DFT results

| Compound | Symmetry | Case | Method | Result |
|---|---|---|---|---|
| ZrTiGe<sub>2</sub>O<sub>8</sub> | Immm | at 5 gigapascals | DFT (LDA) | volume 10.0 Å^3/atom |
| Li2HgSnSSe3 | Cm | - | DFT (r2SCAN) | lowest optical phonon frequency at Γ (imaginary shown as negative) 40.50 cm-1; mean electronic dielectric constant ε<sub>∞</sub> 6.143; mean long-wavelength refractive index 2.478 |
| Nb<sub>4</sub>Co<sub>3</sub>Ir | I4/mmm | - | DFT (r2SCAN) | lowest optical phonon frequency at Γ (imaginary shown as negative) 53.38 cm-1 |
| Sc4Pt3 | R-3m | - | DFT (PBEsol) | electrical resistivity at 300 K 36.5 μΩ-cm |